DD-PBE0 on HSE06 geometries run on monoclinic HfO2 [P21/c], N on O's site next to Sn on Hf's site, charge +2, spin 1/2, on the O site with 3 Hf at a mean 2.08 Å, about C1 symmetry, nucleus: Hf with 7 O at 2.03 to 2.25 Å, 3.08 Å from the atom with the most spin finished: net spin on the atom (in its Voronoi cell) = 0.010 electrons